Calculated properties

- film of NiAl(110) [Pm3̄m] on CdSe(110) [F4̄3m]: r2SCAN+rVV10 with HSE06 band edges (remark: this method failed a lab check: a barrier's change between two metals on one substrate) Ec − EF at the interface -0.30 eV, EF − Ev at the interface 1.69 eV
- ZrIr₃/AlP(001) Schottky junction: r2SCAN with HSE06 band edges (remark: this method failed its lab check) Ec − EF at the interface 0.72 eV, EF − Ev at the interface 1.53 eV
- ZrNi/AlN(0001̄) Schottky junction: r2SCAN with HSE06 band edges (remark: this method failed its lab check) Ec − EF at the interface 2.18 eV, EF − Ev at the interface 3.43 eV
- ZnS₁₋ₓSeₓ (x = 0.75)/In₀.₂₅Al₀.₅Ga₀.₂₅P heterojunction grown on GaAs₀.₆₂₅P₀.₃₇₅(110): HSE06 + SOC valence-band offset (first layer minus the second layer) -0.385 eV, computed bandgap of the first layer 2.508 eV, computed bandgap of the second layer 2.181 eV